Calculated properties

Q: What does r²SCAN give for a neutral As interstitial in In3AlAs4 in R3m (48-atom cell, from the pure elements)?
A: The ΔE$_f$ is 2.35 eV.

Task: estimate the LDA result for a Sr atom occupying a Ca lattice site in Ca$_2$RuIr$_3$Si$_4$ in P$\bar{4}$m2 (substitution level 1/8) (remark: doubtful: it includes the strain energy of another functional's geometry).
Answer: substitution energy 0.40 eV

Q: What does r2SCAN+SOC give for Pt$_3$B in P222$_1$?
A: The near-Fermi-level density of states (DOS, window half-width ≈ 0.4 eV) is 0.461 states/eV per atom.

Task: estimate the GGA-PBEsol result for Ga$_3$Al$_3$As$_2$Sb$_4$ in P3m1.
Answer: calculated ε(lowest unoccupied) − ε(highest occupied) 0.000 eV

Task: estimate the r2SCAN+rVV10 result for Fe3PtNi4 in I4/mmm.
Answer: near-Fermi-level density of states (DOS, window half-width ≈ 0.4 eV) 0.586 states/eV per atom, degree of spin polarisation around E$_F$ -54.30 % and largest local spin magnetic moment μ$_{spin}$ 3.170 Bohr magnetons

Q: What does r2SCAN+rVV10 give for a Cr atom occupying a Pb lattice site in α-PbO$_2$ in Pbcn (substitution level 1/8)?
A: The calculated ε(lowest unoccupied) − ε(highest occupied) is 0.026 eV.

Task: estimate the r²SCAN result for a (010)-oriented BaAuSbTe$_3$ surface in P2$_1$/m (slab thickness = 4.4 Å).
Answer: electron affinity χ 3.69 eV

Q: What does HSE give for a F atom occupying an O lattice site (next to 1 Ga and 1 Nb) in Ba$_2$GaNbO$_6$ in P4/mmm (substitution level 1/24) (remark: doubtful: it includes the strain energy of another functional's geometry)?
A: The substitution energy is -0.88 eV.

Task: estimate the LDA result for a (100)-oriented CoNi$_3$ surface in Imm2 (slab thickness = 3.7 Å).
Answer: largest local spin magnetic moment μ$_{spin}$ 1.944 Bohr magnetons

Task: estimate the r²SCAN result for a (101) film of V$_8$Sn (~12 Å thick ({310} of the parent cubic lattice), outermost Sn replaced by Pb).
Answer: vacuum work function 3.66 eV

Q: What does optB86b-vdW give for a Pd atom occupying an Ir lattice site (site 1 of 2) in Ti$_6$Ir$_7$Al$_{16}$ in Fm$\bar{3}$m (substitution level 1/7)?
A: The near-Fermi-level density of states (DOS, window half-width ≈ 0.4 eV) is 0.470 states/eV per atom.

Q: What does GGA-PBEsol give for Cd$_3$Zn$_2$SeTe$_4$ in I$\bar{4}$m2?
A: The softest optical mode frequency at q = 0 (negative if unstable) is 28.94 cm⁻¹.